a mean-field microkinetic model on RPBE//rev-vdW-DF2 (worse than guessing on published processes) predicts that thermal ALD of Ru on Ru(0001) from Ru(CH2CHCH2)2(cod), then O3, then H2 (doses: 10 Pa for 2 s then 100 Pa for 10 s then 100 Pa for 10 s, with 5 s purges, cod: 1,5-cyclooctadiene) (remark: this model missed its lab check; the model has no sink for the precursor's carbon, so any that stays limits growth; etching; that may be false, as this functional puts deposition too far uphill; etching may be this functional's error) has a net growth per cycle of ruthenium at a deposition temperature of 400 °C of -1.1 atoms/nm².
a mean-field microkinetic model on optB88-vdW//rev-vdW-DF2 (worse than guessing on published processes) gives thermal ALD of RuSi on Ru/Si-terminated CsCl-type RuSi(110) from RuF5, then Si2H6 (doses: 10 Pa for 2 s then 100 Pa for 10 s, with 5 s purges) (remark: this model missed its lab check; saturation is unsure, as dense layers rebuild the surface; self-limited growth, off the film's composition) a net growth per cycle of ruthenium at a deposition temperature of 100 °C of 1.9 atoms/nm² and a net growth per cycle of silicon at a deposition temperature of 100 °C of 2.8 atoms/nm².